DFT results

Task: estimate the r²SCAN+rVV10 result for Ca2BeSi2O7(101) [P-42_1m] (remark: about 1.5 eV more on a face of like energy).
Answer: CBM depth below vacuum (semi-local functional) 1.14 eV and VBM depth below vacuum (semi-local functional) 6.90 eV

Q: What does r2SCAN give for Ca2Mn2As2O(001) [C2/m]?
A: The γ_surf is 0.6 J m-2.

Task: estimate the HSE06+D3 result for InB31N32 [Imm2].
Answer: magnetic moment per atom 0.0 μB per atom

Task: estimate the r2SCAN result for Ac2ZnIn [Fm-3m] (remark: the magnetic order is undecided).
Answer: largest atom-resolved magnetic moment 0.07 μB, magnetisation μ0M 0.04 T, magnitude of the spin polarisation of the Fermi-level density of states 1 % and energy of the lowest non-ferromagnetic order relative to the ferromagnetic state 0.0 meV per magnetic atom

Task: estimate the r²SCAN+rVV10 result for Pb27Ti2RuO33 [P1].
Answer: V/N 18 Å³ per atom

Q: What does r2SCAN give for Y7Cu2Te2 [Imm2]?
A: The volumetric mass density is 5.56 g cm⁻³, the signed distance to the hull of all other phases (positive above) is -5 meV atom⁻¹, the cohesive energy is 4.42 eV atom⁻¹ and the electronic density of states at the Fermi level N(EF) is 0.64 per eV per atom.

Q: What does r2SCAN give for Al2GeSe [I-42d]?
A: The ion-clamped dielectric constant (r²SCAN) is 9.22.

Q: What does RPBE give for Pd3Se4(0001) [R-3m] (slab: large) (remark: relaxed again to a volume 11% larger than its try's)?
A: The OH adsorption energy (RPBE) is 0.88 eV, the OOH adsorption energy (RPBE) is 4.10 eV and the RPBE adsorption energy difference (OH minus OOH) is -3.217 eV.

Q: What does r²SCANh give for TlMg24Al15N32 [P1] (spin-paired calculation)?
A: The heat of formation is -1.1 eV atom⁻¹.

Q: What does r²SCAN+rVV10 give for Zr3Ta2C5 [R-3m]?
A: The bulk modulus is 277 GPa.

Q: What does LDA give for Sr3AlSb3 [Cmce]?
A: The magnetic moment per atom is 0.0 μB per atom.

Task: estimate the r2SCAN result for CaPdIn [P-62m].
Answer: bulk modulus 69 GPa